DFT results

* YAl3N4 (Cm), Nb on Y's site, an ordered alloy: DD-RSH-CAM distance between Nb and its nearest neighbor N in the +2 charge state 1.89 angstrom, displacement of Nb from the lattice site in charge state +2 0.03 angstrom, distance between Nb and its nearest neighbor N in the +1 charge state 1.95 angstrom, displacement of Nb from the lattice site in charge state +1 0.01 angstrom, distance between Nb and its nearest neighbor N in the 0 charge state 2.02 angstrom, displacement of Nb from the lattice site in charge state 0 0.14 angstrom
* In2S3 bilayer (α-In2Se3 type) with the upper layer fourfold side down on the lower layer fourfold side up, sliding from AcBbA BcCaB to AcBbA CaAbC, P⊥ = 1 GPa, sites bottom → top, anions uppercase: optB86b-vdW (remark: the same calculation in r2SCAN+rVV10 missed its lab check; a layer's own planes slip at some shifts, so it may keep its form only by symmetry) domain wall (DW) width (shear type, Frenkel-Kontorova estimate) 2.87 nm